Computed values

Task: estimate the r2SCAN result for AuCa₂P₂Pd in P6̄m2.
Answer: imaginary part of the dielectric constant due to interband transitions at 3 eV 8.3 and imaginary part of the dielectric constant due to interband transitions at 5 eV 8.2

Task: estimate the r2SCAN result for La5Ru2Ir in I4/mcm.
Answer: imaginary part of the dielectric constant due to interband transitions at 3 eV 17 and imaginary part of the dielectric constant due to interband transitions at 5 eV 6.7

Q: What does r2SCAN give for Ge₂Mn₃Ni₇ in I4/mmm?
A: The imaginary part of the dielectric constant due to interband transitions at 0.5 eV is 76, the imaginary part of the dielectric constant due to interband transitions at 0.75 eV is 57, the imaginary part of the dielectric constant due to interband transitions at 1 eV is 36, the imaginary part of the dielectric constant due to interband transitions at 1.25 eV is 28, the imaginary part of the dielectric constant due to interband transitions at 1.5 eV is 24 and the imaginary part of the dielectric constant due to interband transitions at 2 eV is 22.

Task: estimate the r2SCAN result for GaIr₃Si₄Y₂ in P4̄m2.
Answer: imaginary part of the dielectric constant due to interband transitions at 3 eV 11 and imaginary part of the dielectric constant due to interband transitions at 5 eV 8.4

Q: What does r2SCAN give for Hf₃NPd₂ in Cmmm?
A: The imaginary part of the dielectric constant due to interband transitions at 0.5 eV is 51, the imaginary part of the dielectric constant due to interband transitions at 0.75 eV is 35, the imaginary part of the dielectric constant due to interband transitions at 1 eV is 26, the imaginary part of the dielectric constant due to interband transitions at 1.25 eV is 22, the imaginary part of the dielectric constant due to interband transitions at 1.5 eV is 22 and the imaginary part of the dielectric constant due to interband transitions at 2 eV is 23.

Task: estimate the r2SCAN result for L12 AgPt₃ in Pm3̄m.
Answer: imaginary part of the dielectric constant due to interband transitions at 3 eV 9.5 and imaginary part of the dielectric constant due to interband transitions at 5 eV 4.1

Q: What does r2SCAN give for AgCaY₂ in P4mm?
A: The imaginary part of the dielectric constant due to interband transitions at 0.5 eV is 49, the imaginary part of the dielectric constant due to interband transitions at 0.75 eV is 43, the imaginary part of the dielectric constant due to interband transitions at 1 eV is 29, the imaginary part of the dielectric constant due to interband transitions at 1.25 eV is 24, the imaginary part of the dielectric constant due to interband transitions at 1.5 eV is 18 and the imaginary part of the dielectric constant due to interband transitions at 2 eV is 13.

Q: What does r2SCAN give for PdSc₂Zn₃ in Fmmm?
A: The imaginary part of the dielectric constant due to interband transitions at 0.5 eV is 88, the imaginary part of the dielectric constant due to interband transitions at 0.75 eV is 58, the imaginary part of the dielectric constant due to interband transitions at 1 eV is 37, the imaginary part of the dielectric constant due to interband transitions at 1.25 eV is 23, the imaginary part of the dielectric constant due to interband transitions at 1.5 eV is 22 and the imaginary part of the dielectric constant due to interband transitions at 2 eV is 11.

Task: estimate the r2SCAN result for Ga₃La₃Si₂ in Cmcm.
Answer: imaginary part of the dielectric constant due to interband transitions at 0.5 eV 52, imaginary part of the dielectric constant due to interband transitions at 0.75 eV 40, imaginary part of the dielectric constant due to interband transitions at 1 eV 27, imaginary part of the dielectric constant due to interband transitions at 1.25 eV 24, imaginary part of the dielectric constant due to interband transitions at 1.5 eV 17 and imaginary part of the dielectric constant due to interband transitions at 2 eV 18

Q: What does r2SCAN give for ScFe4P12 in Im-3?
A: The imaginary part of the dielectric constant due to interband transitions at 3 eV is 15 and the imaginary part of the dielectric constant due to interband transitions at 5 eV is 19.

Q: What does r2SCAN give for Fe₂Ge₂Mn₂TaV in P4̄m2?
A: The imaginary part of the dielectric constant due to interband transitions at 3 eV is 16 and the imaginary part of the dielectric constant due to interband transitions at 5 eV is 10.

Q: What does r2SCAN give for AuInYb in P6̄2m?
A: The imaginary part of the dielectric constant due to interband transitions at 0.5 eV is 78, the imaginary part of the dielectric constant due to interband transitions at 0.75 eV is 56, the imaginary part of the dielectric constant due to interband transitions at 1 eV is 28, the imaginary part of the dielectric constant due to interband transitions at 1.25 eV is 25, the imaginary part of the dielectric constant due to interband transitions at 1.5 eV is 24 and the imaginary part of the dielectric constant due to interband transitions at 2 eV is 18.

Q: What does r2SCAN give for IrMg₆Pd₅ in Cmmm?
A: The imaginary part of the dielectric constant due to interband transitions at 3 eV is 7.5 and the imaginary part of the dielectric constant due to interband transitions at 5 eV is 4.5.

Task: estimate the r2SCAN result for Ag₃AuLa in I4mm.
Answer: imaginary part of the dielectric constant due to interband transitions at 3 eV 6.0 and imaginary part of the dielectric constant due to interband transitions at 5 eV 7.4

Q: What does r2SCAN give for L13 CuPt₃?
A: The imaginary part of the dielectric constant due to interband transitions at 3 eV is 9.2 and the imaginary part of the dielectric constant due to interband transitions at 5 eV is 4.8.

Task: estimate the r2SCAN result for Au₄Sc₃Y in R3̄m.
Answer: imaginary part of the dielectric constant due to interband transitions at 3 eV 7.4 and imaginary part of the dielectric constant due to interband transitions at 5 eV 6.8

Task: estimate the r2SCAN result for CuS₃Y₄ in Cmmm.
Answer: imaginary part of the dielectric constant due to interband transitions at 0.5 eV 35, imaginary part of the dielectric constant due to interband transitions at 0.75 eV 29, imaginary part of the dielectric constant due to interband transitions at 1 eV 27, imaginary part of the dielectric constant due to interband transitions at 1.25 eV 18, imaginary part of the dielectric constant due to interband transitions at 1.5 eV 14 and imaginary part of the dielectric constant due to interband transitions at 2 eV 9.5

Task: estimate the r2SCAN result for HoPd₂Si in Pnma.
Answer: imaginary part of the dielectric constant due to interband transitions at 3 eV 11 and imaginary part of the dielectric constant due to interband transitions at 5 eV 7.2

Task: estimate the r2SCAN result for BiPd₂ in Cmc2₁.
Answer: imaginary part of the dielectric constant due to interband transitions at 3 eV 10 and imaginary part of the dielectric constant due to interband transitions at 5 eV 7.6

Q: What does r2SCAN give for PtRh₃Sn₂ in Pmc2₁?
A: The imaginary part of the dielectric constant due to interband transitions at 0.5 eV is 67, the imaginary part of the dielectric constant due to interband transitions at 0.75 eV is 47, the imaginary part of the dielectric constant due to interband transitions at 1 eV is 36, the imaginary part of the dielectric constant due to interband transitions at 1.25 eV is 43, the imaginary part of the dielectric constant due to interband transitions at 1.5 eV is 31 and the imaginary part of the dielectric constant due to interband transitions at 2 eV is 20.

Task: estimate the r2SCAN result for Al₄Au₃Ca₂Ge in P4̄m2.
Answer: imaginary part of the dielectric constant due to interband transitions at 0.5 eV 83, imaginary part of the dielectric constant due to interband transitions at 0.75 eV 48, imaginary part of the dielectric constant due to interband transitions at 1 eV 36, imaginary part of the dielectric constant due to interband transitions at 1.25 eV 27, imaginary part of the dielectric constant due to interband transitions at 1.5 eV 20 and imaginary part of the dielectric constant due to interband transitions at 2 eV 13

Task: estimate the r2SCAN result for LaVNiP2 in I-4m2.
Answer: imaginary part of the dielectric constant due to interband transitions at 3 eV 9.0 and imaginary part of the dielectric constant due to interband transitions at 5 eV 9.5

Task: estimate the r2SCAN result for AlMg₂Sc₃ in P4/mmm.
Answer: imaginary part of the dielectric constant due to interband transitions at 3 eV 8.4 and imaginary part of the dielectric constant due to interband transitions at 5 eV 8.4

Q: What does r2SCAN give for B₂CRh₂U in I4/mmm?
A: The imaginary part of the dielectric constant due to interband transitions at 0.5 eV is 34, the imaginary part of the dielectric constant due to interband transitions at 0.75 eV is 37, the imaginary part of the dielectric constant due to interband transitions at 1 eV is 37, the imaginary part of the dielectric constant due to interband transitions at 1.25 eV is 34, the imaginary part of the dielectric constant due to interband transitions at 1.5 eV is 28 and the imaginary part of the dielectric constant due to interband transitions at 2 eV is 25.

Task: estimate the r2SCAN result for Pd8AuAs2 in C2/m.
Answer: imaginary part of the dielectric constant due to interband transitions at 3 eV 10 and imaginary part of the dielectric constant due to interband transitions at 5 eV 5.8

Q: What does r2SCAN give for LaPdAg in Pmma?
A: The imaginary part of the dielectric constant due to interband transitions at 0.5 eV is 53, the imaginary part of the dielectric constant due to interband transitions at 0.75 eV is 38, the imaginary part of the dielectric constant due to interband transitions at 1 eV is 30, the imaginary part of the dielectric constant due to interband transitions at 1.25 eV is 24, the imaginary part of the dielectric constant due to interband transitions at 1.5 eV is 17 and the imaginary part of the dielectric constant due to interband transitions at 2 eV is 11.

Task: estimate the r2SCAN result for Al₆AuGd₂Si₄ in R3̄m.
Answer: imaginary part of the dielectric constant due to interband transitions at 0.5 eV 16, imaginary part of the dielectric constant due to interband transitions at 0.75 eV 19, imaginary part of the dielectric constant due to interband transitions at 1 eV 14, imaginary part of the dielectric constant due to interband transitions at 1.25 eV 14, imaginary part of the dielectric constant due to interband transitions at 1.5 eV 17 and imaginary part of the dielectric constant due to interband transitions at 2 eV 19

Task: estimate the r2SCAN result for Pd5Cu2Ag in I4/mmm.
Answer: imaginary part of the dielectric constant due to interband transitions at 3 eV 8.9 and imaginary part of the dielectric constant due to interband transitions at 5 eV 5.6

Task: estimate the r2SCAN result for FeRhZr₂ in P4/mmm.
Answer: imaginary part of the dielectric constant due to interband transitions at 0.5 eV 51, imaginary part of the dielectric constant due to interband transitions at 0.75 eV 38, imaginary part of the dielectric constant due to interband transitions at 1 eV 34, imaginary part of the dielectric constant due to interband transitions at 1.25 eV 32, imaginary part of the dielectric constant due to interband transitions at 1.5 eV 32 and imaginary part of the dielectric constant due to interband transitions at 2 eV 22

Q: What does r2SCAN give for CrNi₂Rh₅ in I4/mmm?
A: The imaginary part of the dielectric constant due to interband transitions at 0.5 eV is 136, the imaginary part of the dielectric constant due to interband transitions at 0.75 eV is 76, the imaginary part of the dielectric constant due to interband transitions at 1 eV is 61, the imaginary part of the dielectric constant due to interband transitions at 1.25 eV is 60, the imaginary part of the dielectric constant due to interband transitions at 1.5 eV is 52 and the imaginary part of the dielectric constant due to interband transitions at 2 eV is 34.

Q: What does r2SCAN give for AcAlPd₄ in Cmmm?
A: The imaginary part of the dielectric constant due to interband transitions at 0.5 eV is 75, the imaginary part of the dielectric constant due to interband transitions at 0.75 eV is 63, the imaginary part of the dielectric constant due to interband transitions at 1 eV is 43, the imaginary part of the dielectric constant due to interband transitions at 1.25 eV is 31, the imaginary part of the dielectric constant due to interband transitions at 1.5 eV is 24 and the imaginary part of the dielectric constant due to interband transitions at 2 eV is 18.

Task: estimate the r2SCAN result for CoIr₃ in P6̄m2.
Answer: imaginary part of the dielectric constant due to interband transitions at 3 eV 22 and imaginary part of the dielectric constant due to interband transitions at 5 eV 7.7